First-principles data

Calculations on Hg2MgTe3 (I4/mmm) with DFT (r2SCAN) yield a ρ_calc of 8.009 g cm⁻³, a mean nearest-neighbor separation of 2.992 angstrom, a cell parameter a of 4.232 angstrom, a unit-cell parameter c of 18.72 angstrom and a Mg-site bond length averaged over the 6 nearest neighbours of 3.003 angstrom.
Calculations on tetragonal CdPd5Zn2 (P4_2/mmc) with DFT (r2SCAN) yield a ρ_calc of 10.69 g cm⁻³, a mean nearest-neighbor separation of 2.647 angstrom, a cell parameter a of 6.300 angstrom and a unit-cell parameter c of 6.072 angstrom.
With r²SCAN+D3(BJ), we obtain for C6Br6 (P21/c) a ρ_calc of 3.631 g cm⁻³, a mean nearest-neighbor separation of 1.640 angstrom, a cell parameter a of 8.338 angstrom, a unit-cell edge length b of 3.972 angstrom, a unit-cell parameter c of 16.98 angstrom and a lattice angle β of the conventional cell of 116.3 degrees.
With hybrid DFT (HSE06), we obtain for K2CaPbCl6 (Fm-3m) a ρ_calc of 2.641 g cm⁻³, a mean nearest-neighbor separation of 2.953 angstrom, a cell parameter a of 11.06 angstrom and a Cl-site bond length averaged over the 2 nearest neighbours of 2.765 angstrom.
Calculations on rhombohedral H6MgTi (R-3) with DFT-PBEsol yield a ρ_calc of 2.010 g cm⁻³, a mean nearest-neighbor separation of 1.818 angstrom, a cell parameter a of 3.928 angstrom, a unit-cell parameter c of 14.51 angstrom and a H-site bond length averaged over the 2 nearest neighbours of 1.855 angstrom.
With DFT-PBEsol, we obtain for tetragonal HfTaZr (I4mm) a ρ_calc of 12.35 g cm⁻³, a mean nearest-neighbor separation of 2.909 angstrom, a cell parameter a of 3.412 angstrom, a unit-cell parameter c of 10.41 angstrom and a min. NN distance for Ta of 2.907 angstrom.
With DFT (r2SCAN), we obtain for cubic Cs2I6Ru (Fm-3m) a ρ_calc of 4.917 g cm⁻³, a mean nearest-neighbor separation of 3.018 angstrom, a cell parameter a of 11.51 angstrom and a Cs-site bond length averaged over the 12 nearest neighbours of 4.072 angstrom.
Calculations on Nb2Cr3N5 (P-6m2) with DFT (r2SCAN) yield a ρ_calc of 7.394 g cm⁻³, a mean nearest-neighbor separation of 2.085 angstrom, a cell parameter a of 2.820 angstrom, a unit-cell parameter c of 13.43 angstrom and a Cr-site bond length averaged over the 6 nearest neighbours of 2.061 angstrom.
With hybrid DFT (HSE06), we obtain for monoclinic GeS3Sr2 (C2/c) a ρ_calc of 3.704 g cm⁻³, a mean nearest-neighbor separation of 2.741 angstrom, a cell parameter a of 13.11 angstrom, a unit-cell edge length b of 5.964 angstrom, a unit-cell parameter c of 8.318 angstrom and a lattice angle β of the conventional cell of 108.5 degrees.
With DFT (r2SCAN), we obtain for monoclinic Ru4Sc3Zr (C2/m) a ρ_calc of 7.926 g cm⁻³, a mean nearest-neighbor separation of 2.756 angstrom, a cell parameter a of 9.070 angstrom, a unit-cell edge length b of 6.421 angstrom, a unit-cell parameter c of 10.14 angstrom and a lattice angle β of the conventional cell of 116.6 degrees.
With DFT (r2SCAN), we obtain for tetragonal HfNb4Ta3 (I4/mmm) a ρ_calc of 12.30 g cm⁻³, a mean nearest-neighbor separation of 2.862 angstrom, a cell parameter a of 6.665 angstrom and a unit-cell parameter c of 13.29 angstrom.
With DFT (r2SCAN), we obtain for YScZnIn (P42/mmc) a ρ_calc of 5.746 g cm⁻³ and a mean nearest-neighbor separation of 3.089 angstrom.
With DFT (r2SCAN), we obtain for trigonal C2HfPb2V3 (P3m1) a ρ_calc of 10.50 g cm⁻³, a mean nearest-neighbor separation of 2.318 angstrom, a cell parameter a of 3.242 angstrom, a unit-cell parameter c of 13.37 angstrom and a Pb-site bond length averaged over the 12 nearest neighbours of 3.129 angstrom.
Calculations on rhombohedral C2N3V3W2 (R3m) with DFT (r2SCAN) yield a ρ_calc of 10.31 g cm⁻³, a mean nearest-neighbor separation of 2.081 angstrom, a cell parameter a of 2.941 angstrom, a unit-cell parameter c of 37.84 angstrom and a W-site bond length averaged over the 6 nearest neighbours of 2.185 angstrom.
Calculations on triclinic Ag5Sn2 (P-1) with DFT (r2SCAN) yield a ρ_calc of 9.486 g cm⁻³, a mean nearest-neighbor separation of 2.902 angstrom, a cell parameter a of 5.126 angstrom, a unit-cell edge length b of 5.159 angstrom, a unit-cell parameter c of 5.426 angstrom and a Sn-site bond length averaged over the 12 nearest neighbours of 3.038 angstrom.
With hybrid DFT (HSE06), we obtain for tetragonal CdPbSe2 (I-42d) a ρ_calc of 5.795 g cm⁻³, a mean nearest-neighbor separation of 2.748 angstrom, a cell parameter a of 6.567 angstrom, a unit-cell parameter c of 12.69 angstrom and a Pb-site bond length averaged over the 4 nearest neighbours of 2.960 angstrom.
With hybrid DFT (HSE06), we obtain for Rb2SnH5F (I4mm) a ρ_calc of 3.215 g cm⁻³, a mean nearest-neighbor separation of 2.126 angstrom, a cell parameter a of 5.937 angstrom, a unit-cell parameter c of 9.193 angstrom and a Sn-site bond length averaged over the 6 nearest neighbours of 1.891 angstrom.
Calculations on Cr2FeCo9N3 (P-3m1) with DFT (r2SCAN) yield a ρ_calc of 7.737 g cm⁻³, a mean nearest-neighbor separation of 2.022 angstrom, a cell parameter a of 5.292 angstrom, a unit-cell parameter c of 6.480 angstrom and a Cr-site bond length averaged over the 12 nearest neighbours of 2.657 angstrom.
With DFT (r2SCAN), we obtain for trigonal Br6CsPSn (P312) a ρ_calc of 3.451 g cm⁻³, a mean nearest-neighbor separation of 2.752 angstrom, a cell parameter a of 7.253 angstrom, a unit-cell parameter c of 8.049 angstrom and a P-site bond length averaged over the 6 nearest neighbours of 2.594 angstrom.
With HSE06+D3, we obtain for tetragonal SSeSi (I-4m2) a ρ_calc of 3.233 g cm⁻³, a mean nearest-neighbor separation of 2.207 angstrom, a cell parameter a of 6.891 angstrom and a unit-cell parameter c of 12.04 angstrom. Experimentally, SSeSi (phase not stated) has a density of 2.63 g/cm³ (orthorhombic, shock-synthesised).
Calculations on tetragonal CuP2Si (I-42d) with DFT (r2SCAN) yield a ρ_calc of 3.605 g cm⁻³, a mean nearest-neighbor separation of 2.256 angstrom, a cell parameter a of 5.258 angstrom, a unit-cell parameter c of 10.24 angstrom and a Cu-site bond length averaged over the 4 nearest neighbours of 2.255 angstrom.
Calculations on monoclinic C16H28AgN2O2 (C2/c) with r²SCAN+D3(BJ) yield a ρ_calc of 1.517 g cm⁻³, a mean nearest-neighbor separation of 1.144 angstrom, a cell parameter a of 11.01 angstrom, a unit-cell edge length b of 9.799 angstrom, a unit-cell parameter c of 15.81 angstrom and a lattice angle β of the conventional cell of 94.47 degrees.
With DFT-PBEsol, we obtain for trigonal diindium selenide (In2Se) (P-3m1) a ρ_calc of 6.514 g cm⁻³, a mean nearest-neighbor separation of 2.910 angstrom, a cell parameter a of 4.042 angstrom, a unit-cell parameter c of 5.560 angstrom and a min. NN distance for In of 2.910 angstrom. Experiment gives In2Se (phase not stated) a density of 6.17 g/cm³.
With DFT-PBEsol, we obtain for tetragonal MoSi2Ti5 (P-4m2) a ρ_calc of 5.470 g cm⁻³, a mean nearest-neighbor separation of 2.518 angstrom, a cell parameter a of 4.907 angstrom, a unit-cell parameter c of 4.934 angstrom and a Ti-site bond length averaged over the 14 nearest neighbours of 2.859 angstrom.
Calculations on trigonal Mo2O8V (P-3m1) with r²SCAN+rVV10 yield a ρ_calc of 3.890 g cm⁻³, a mean nearest-neighbor separation of 1.770 angstrom, a cell parameter a of 5.581 angstrom, a unit-cell parameter c of 5.867 angstrom and a V-site bond length averaged over the 6 nearest neighbours of 1.887 angstrom.
Calculations on triclinic Al3CNP2Si (P1) with hybrid DFT (HSE06) yield a ρ_calc of 2.779 g cm⁻³, a mean nearest-neighbor separation of 2.015 angstrom, a cell parameter a of 6.648 angstrom, a unit-cell edge length b of 6.707 angstrom and a unit-cell parameter c of 6.891 angstrom.
With DFT-PBEsol, we obtain for cubic scandium dodecaboride (ScB12) (Fm-3m) a ρ_calc of 2.893 g cm⁻³. Experiment gives it a density of 2.836 g/cm³ (cubic, X-ray density).
Calculations on orthorhombic Ba2Hf3O9Sr (Cmmm) with DFT-PBEsol yield a ρ_calc of 8.189 g cm⁻³, a mean nearest-neighbor separation of 2.230 angstrom, a cell parameter a of 5.842 angstrom, a unit-cell edge length b of 17.51 angstrom, a unit-cell parameter c of 4.129 angstrom and a Hf-site bond length averaged over the 6 nearest neighbours of 2.065 angstrom.
Calculations on GeSi10C5 (P3m1) (at 16 GPa) with DFT (r2SCAN) yield a ρ_calc of 3.737 g cm⁻³, a mean nearest-neighbor separation of 1.976 angstrom, a shortest Ge–neighbor distance in the first coordination shell of 1.847 angstrom, a longest Ge bond length in the first coordination shell of 1.847 angstrom and a relative volume change of -21.03 %.
Calculations on orthorhombic carbon bisulfide (CS2) (Pbcn) with HSE06+D3 yield a ρ_calc of 1.390 g cm⁻³, a mean nearest-neighbor separation of 1.542 angstrom, a cell parameter a of 6.092 angstrom, a unit-cell edge length b of 8.016 angstrom, a unit-cell parameter c of 7.451 angstrom and a mean first-shell distance ⟨R⟩ for the S site of 1.542 angstrom. When CS2 (Cmce) is measured, the density is 1.554 g/cm³.
Calculations on trigonal MoPtSe2Te2 (P-3m1) with r²SCAN+rVV10 yield a ρ_calc of 8.112 g cm⁻³, a mean nearest-neighbor separation of 2.626 angstrom, a cell parameter a of 3.645 angstrom, a unit-cell parameter c of 12.53 angstrom and a Mo-site bond length averaged over the 6 nearest neighbours of 2.751 angstrom.
Calculations on tetragonal cobalt digermanide (CoGe2) (I4/mcm) with DFT-PBEsol yield a ρ_calc of 8.347 g cm⁻³, a mean nearest-neighbor separation of 2.481 angstrom, a cell parameter a of 5.693 angstrom, a unit-cell parameter c of 5.013 angstrom and a Co-site bond length averaged over the 10 nearest neighbours of 2.486 angstrom. When CoGe2 (face-centered orthorhombic) is measured, the density is 7.5 g/cm³.